r2SCAN+rVV10 gives Rh(111) on SnO2-ended BaSnO3(001) (cubic perovskite structure) an interfacial separation of 2.20 Å.